DFT results

With ωB97M-V//ωB97X-D3(BJ), we obtain for gaseous RhCp(NH3) (name: ammine(cyclopentadienyl)rhodium) (remark: not checked against measurements; the ion is at best metastable) a vertical detachment energy (VDE) of the structurally rearranged anion of 0.55 eV. Calculations on (0001)-oriented wurtzite Al₀.₆₇Sc₀.₃₃N between short-circuited titanium-terminated TiN(111) electrodes (8 cation planes thick, ordered alloy with zigzag chains of the rarer cation, rock-salt TiN strained to fit the film, abrupt single-domain model, with 1/3 N removed for each outermost cation at its top interface, polarized toward the top interface) with PBEsol with a finer k-mesh on r2SCAN+rVV10 geometries (remark: the same calculation in HSE06 missed its lab check; the electrode is strained by up to 5.6%) yield an n-type SBH (polarization away from the interface) of 0.45 eV, a Schottky barrier for electrons ΦBn (P toward the contact) of 0.40 eV, a hole injection barrier at the electrode from which the polarization points away of 2.35 eV and a hole barrier Φh at the interface with positive bound polarization charge of 2.39 eV. With r2SCAN (VASP), we obtain for interstitial He at the intrinsic stacking fault on (111) in Ge (space group Fd-3m) (charge 0, relative to its lowest site in the bulk) (remark: not checked against measurements) a site energy at 1.7 Å from the fault center with 6 Ge neighbors of -0.278 eV, a site energy at 4.5 Å from the fault center with 4 Ge neighbors of 0.007 eV and a site energy at 11.1 Å from the fault center with 4 Ge neighbors of 0.001 eV. Calculations on a free-standing (101) slab of polar orthorhombic (Pca21) Hf₀.₅Zr₀.₅O₂ with 8 cation layers (c as the polar axis, Hf layers alternating with Zr layers, each surface carrying 3 adsorbed H₂O per 37 Å²) with r2SCAN+rVV10 (remark: not checked against measurements; it may have no barrier to the lower form; only metastable) yield a mean metal–ligand bond distance ⟨d⟩ in metal layer 1 numbered from the positive polar face of 2.123 Å, a mean metal–ligand bond distance ⟨d⟩ in metal layer 2 numbered from the positive polar face of 2.136 Å, a mean metal–ligand bond distance ⟨d⟩ in metal layer 3 numbered from the positive polar face of 2.136 Å, a mean metal–ligand bond distance ⟨d⟩ in metal layer 4 numbered from the positive polar face of 2.125 Å, a mean metal–ligand bond distance ⟨d⟩ in metal layer 5 numbered from the positive polar face of 2.131 Å and a mean metal–ligand bond distance ⟨d⟩ in metal layer 6 numbered from the positive polar face of 2.127 Å. Calculations on the reaction Pt(MeCp)(CH3)3(g) + SiH3N(CH3)2(g) → PtSi(s) + cyclo[C(CH2)CHCHCHCH](g) + CH3NCH2(g) + 3/2 C2H4(g) + 4 H2(g) with CCSD(T) with measured sublimation enthalpies and rev-vdW-DF2's formation energy of the solid yield an enthalpy change of the reaction at 298 K of 0.88 eV. Calculations on an In atom (bonded to 5 O; to 6 O without the defect; 2.33 Å from the defect) at an O vacancy (charge 0; the missing O was bonded to 4 In; nearest metals In at 2.0 Å, In at 2.1 Å, In at 2.3 Å, In at 2.4 Å and In at 3.5 Å) in amorphous In-Zn-O with In:Zn = 5:1 with r²SCAN (remark: such values missed their lab check, which had only other elements; a learned potential made the glass; it may ionize in a larger cell) yield a C_Q(¹¹⁵In) of 208 MHz and a quadrupolar asymmetry of 0.33. Calculations on the reaction B-N + HF → B-F + H-N of one molecule with one B-N bond in H-containing amorphous SiBCN (8 at.% H, simulated as Si₂₈B₂₄N₅₄C₈H₁₀) (at one 1.51 Å bond picked as typical, with the attacked B bonded to 2 N and 1 C, and the leaving N to 1 B and 2 Si at angles of 124° and 140° to the bond, in the product) with r2SCAN+rVV10 (remark: the glass is a bond-switching model; the attacked bond doesn't fully break) yield a B(attacked)–N(leaving) distance of 1.76 Å, an interatomic distance from the attacked B center to the F of the reacting molecule of 1.43 Å, a d(F_molecule–H_transferred) of 2.46 Å and a distance between the leaving-group nitrogen and the transferring hydrogen of 1.03 Å. Calculations on solid Cu(C10H11O2)2 (C10H11O2 has SMILES CC(C)c1cccc([O-])c(=O)c1) (molecular crystal, sp. gr. P21/c, Z(primitive) = 2) with rev-vdW-DF2 yield a mean Cu–O bond distance of 1.930 Å, a shortest H···H contact between neighboring molecules of 2.02 Å, a shortest C···C contact between neighboring molecules of 3.31 Å, a smallest intermolecular O–H separation of 2.49 Å and a smallest intermolecular Cu–C separation of 3.24 Å. With harmonic transition-state theory on optB88-vdW//rev-vdW-DF2, we obtain for breakdown of MoH(CO) already adsorbed on molybdenum (110) into MoH* and CO* (remark: the same calculation in rev-vdW-DF2 missed its lab check on barriers) a log10 kf(200 °C) in s⁻¹ of 7.1, a log10 kf(300 °C) in s⁻¹ of 8.2, a log10 kf(400 °C) in s⁻¹ of 8.9 and a log10(k_rev/s⁻¹) at 300 °C, per site at unit coverages of 11.8. With r2SCAN+rVV10, we obtain for (dimethylamino)trimethylsilane adsorbed on H-passivated Si(110) with a single H bonded to every outermost Si atom (1.25 nm² of surface per supercell) an adsorption-induced dipole moment per cell, positive if its positive end points away from the surface of 0.12 e Å, a zero-point vibrational energy correction to E_ads of 0.01 eV and a ΔS_ads (harmonic, 250 °C, 1 bar) of -166 J/(mol K). Calculations on the aluminum–nitrogen complex (Al_Si–N_O) in alpha-quartz SiO₂ (charge 0, spin 1, about C1 symmetry, nucleus: Al with 3 O at 1.69 to 1.70 Å and 1 N at 1.93 Å, part of the defect, 1.93 Å from the atom with the most spin) with r2SCAN on HSE06 geometries yield a quadrupole coupling constant CQ(²⁷Al) of 15.4 MHz and a spin density integrated over the atom's Voronoi cell of -0.008 electrons. With B2GP-PLYP-D3(BJ)//ωB97X-D3(BJ), we obtain for the gas-phase DEA reaction C₂H + e⁻ → C2 + H⁻ (parent molecule: ethynyl radical) (remark: not checked against measurements) a thermodynamic threshold energy at 0 K of 4.35 eV. With harmonic transition-state theory on RPBE//rev-vdW-DF2, we obtain for the surface reaction Al(C₂H₅)₃(a) → Al(C₂H₅)₂(a) + C₂H₅(a) on Al-terminated θ-CuAl₂(001) prefunctionalized with 2.2 acac groups/nm² (1.83 nm² cell, acac: acetylacetonate) (remark: the surface itself rearranges; the layer rearranges into a higher form than its reference, and a lower one may exist; the layer has a lower arrangement that the search missed; only an estimate, as no saddle converged; may be too fast, as any rise to the separated fragments isn't counted; the reactant is unbound in this method, so this means little) a log10 kf(200 °C) in s⁻¹ of 0.2, a log10 kf(300 °C) in s⁻¹ of 2.1 and a log10 kf(400 °C) in s⁻¹ of 3.5. Calculations on an O atom (bonded to 2 In and 1 Ga at 1.84 to 2.13 Å) in a-InGaZnO₄ obtained at a quenching rate of 3 K ps⁻¹ (quenched, defect-free, sample ID 7) with r2SCAN with semicore states (remark: such values missed their lab check; a learned potential made the glass) yield a ¹⁷O NMR quadrupolar coupling parameter C_Q of 5.13 MHz. Calculations on the reaction Si-Si + NH3 → Si-NH2 + H-Si of one molecule with one Si-Si bond in amorphous hydrogenated silicon with 10 at.% hydrogen content (simulated as H₁₂Si₁₀₈) (Si bonded to 4 Si is attacked and Si bonded to 4 Si leaves, its back bonds at 82°, 111° and 132° to the one 2.49 Å bond chosen for a low TS) with PBE0-D3(BJ) on r2SCAN+rVV10 geometries (remark: the same calculation in r2SCAN+rVV10 missed its lab check on reaction energies; a learned potential made the glass; some cells of the glass have a lower form) yield a reaction energy relative to the gas-phase molecule and the pristine glass (negative = exothermic) of -0.82 eV. With scalar-relativistic r2SCAN, we obtain for an isolated neutral Nb–Tl atom pair (lowest-energy electronic solution found, vs. two non-interacting atoms) (remark: not checked against measurements) a V(r = 0.35 Å) of 11096.2 eV, a V(r = 0.4 Å) of 7637.1 eV, a V(r = 0.45 Å) of 5336.5 eV, a V(r = 0.5 Å) of 3812.1 eV, a V(r = 0.6 Å) of 2097.9 eV and a V(r = 0.7 Å) of 1228.7 eV. With r2SCAN+rVV10, we obtain for Ruddlesden-Popper-type Ba₂HfO₄ (coherently strained (001) film, biaxial ε∥ = 0%, I4/mmm symmetry) (remark: not checked against measurements) a Hf-site ECoN of 6, a max. Hf displacement from ideal site of 0.00 Å and a max. O displacement from ideal site of 0.02 Å. Calculations on oxygen-site carbon in corundum-type Ga₂O₃ (+4 charge state, C relaxes to an interstitial-like position next to the vacated site) with r²SCAN yield a C off-centering distance d_off of 1.48 Å. With r2SCAN+rVV10//rev-vdW-DF2, we obtain for gamma-ZrH (remark: not checked against measurements) a ΔEf of -0.51 eV per atom. Calculations on an isolated pair of neutral In and Re atoms (lowest electronic state found, relative to the separate atoms) with scalar-relativistic Hartree-Fock (remark: not checked against measurements; lacks spin-orbit coupling, which matters here) yield a V(r = 1.8 Å) of 12.28 eV, a V(r = 2 Å) of 5.661 eV, a V(r = 2.2 Å) of 2.659 eV and a V(r = 2.4 Å) of 1.174 eV. With ωB97M-V//PBE0-D3(BJ), we obtain for the gas-phase reaction Al(dmap)(CH3)2 → Al(CH3N(CH3)CH2CH(CH2)O)(CH3) + CH4 (dmap: 1-dimethylamino-2-propoxide) (remark: not checked against measurements) a 298 K enthalpy of reaction of 114.9 kJ/mol. With r²SCAN, we obtain for the Σ17 (530)[001] symmetric tilt grain boundary in bcc Fe (remark: r2SCAN probably overstates its magnetism) a largest interstitial void radius, measured to the nearest nucleus of 2.04 Å. With RPBE//PBE0-D3(BJ), we obtain for the gas-phase reaction Al(CH3CH(CH2)CH3)2(acac) → Al(CH3CH(CH2)CH3)(CH3CHCH2)(acac) + CH3 (acac: acetylacetonate) (remark: not checked against measurements) a 298 K enthalpy of reaction of 294.0 kJ/mol. Calculations on the reaction 1/2 F2(g) → F(surface) on diamond(100) slab with F surface coverage of 2.0 atoms per square nanometre, built from the bare (2×1) surface with symmetric dimers (periodic surface cell, 1.01 nm² in area) with HSE06//r2SCAN+rVV10 (remark: r2SCAN+rVV10 missed its lab check on metals; r2SCAN+rVV10's magnetism here may be an artefact) yield a mean energy of reaction for building up this coverage from zero of -3.93 eV. With HSE, we obtain for tin-site molybdenum in rutile SnO₂ (net charge +2 e) a molybdenum–oxygen distance for the 4 closest oxygen neighbors of 1.90 Å, a stretching force constant between molybdenum and each of its 4 nearest oxygen atoms of 7.1 eV/Å², a distance from Mo to each of its 5th through 6th closest O neighbors of 1.94 Å and a radial spring constant between molybdenum and the 5th to 6th closest oxygen atoms of 4.1 eV/Å². Calculations on the O₃ adsorption complex on clean Co(0001) (associative (non-dissociative) adsorption at 1.19 nm⁻²) with r2SCAN+rVV10 (remark: this method missed its lab check; at best metastable, as a reacted form is lower in r2SCAN+rVV10) yield an adsorption energy (negative if bound) of -3.15 eV. With RPBE//r2SCAN+rVV10, we obtain for initially bare monoclinic ZrO2(-111), after adsorbing 0.8 HBr per nm² (1.33 nm² cell) a vacuum level offset between the modified and unmodified surfaces (modified minus unmodified), referenced to the bulk-like region of the slab of 0.20 eV. Calculations on SiH2F2 adsorbed on Si-terminated TaSi2(10-12) with detailed balance with unit sticking on rev-vdW-DF2 (remark: this method missed its lab check on binding energies) yield a log10 of the rate constant for desorption in s⁻¹ at 200 °C of 8.8, a log10 of the rate constant for desorption in s⁻¹ at 300 °C of 10.2 and a log10 of the rate constant for desorption in s⁻¹ at 400 °C of 11.2. Calculations on SrCu2Sb2 (space group P4/nmm) (r2SCAN structure) with HSE yield a G/A (ballistic) across (001) of 0.173 ×10¹⁵ S/m², a G/A (ballistic) across (100) of 0.488 ×10¹⁵ S/m², a G/A (ballistic) across (110) of 0.428 ×10¹⁵ S/m², a G/A (ballistic) across (101) of 0.458 ×10¹⁵ S/m² and a G/A (ballistic) across (111) of 0.416 ×10¹⁵ S/m². With GGA-PBEsol, we obtain for wurtzite AlN with 8.33% Ca and 8.33% Ti on the cation sublattice (0 GPa, one Al₄₀Ca₄Ti₄N₄₈ quasirandom supercell, lowest of the unconstrained ferroelectric switching paths found, 48 formula units) (remark: not checked against measurements) a switching barrier Eb of 79.2 meV per formula unit. With RPBE//r2SCAN+rVV10, we obtain for initially clean Al(110) after adsorption of 2.2 O atoms per nm² (periodic surface cell, 0.90 nm² in area) (remark: r2SCAN+rVV10 missed its lab check on level shifts) an electronic work function of 3.92 eV and a work function shift with respect to the unmodified surface of -0.11 eV. With RPBE, we obtain for Cu(110) under 1.5% of biaxial tension a work function Φ of 4.22 eV.